amorphous Sn38In37Ge19Al6 oxide by r²SCAN+rVV10 (remark: a learned potential made the glass) -> volumetric mass density 6.149 g/cm³, Young's modulus E 112 GPa, average cation coordination number 5.49, average bond length d<sub>avg</sub> 2.046 Å, energy of formation -1.83 eV per atom